At the HSE level, interstitial N complexed with Y on the Al site in w-AlN (charge +2, spin 1/2, about C1 symmetry, nucleus: Al with 5 N at 1.86 to 2.14 Å and 2 Al at 2.61 to 2.62 Å, 1.88 Å from the atom with the most spin) (remark: the isotropic part lacks core polarization) shows an a_iso(²⁷Al) of 3.00 MHz and a ²⁷Al dipolar hyperfine coupling b (A_∥ = a_iso + 2b) of 3.97 MHz.
According to HSE, Hf on the Al site complexed with C on the O site in corundum (Al2O3) (charge 0, spin 1/2, about C1 symmetry, nucleus: Al with 5 O at 1.83 to 2.09 Å and 1 C at 1.94 Å, 1.94 Å from the atom with the most spin) (remark: the isotropic part lacks core polarization) has an a_iso(²⁷Al) of -25.4 MHz and a ²⁷Al dipolar hyperfine coupling b (A_∥ = a_iso + 2b) of 2.65 MHz.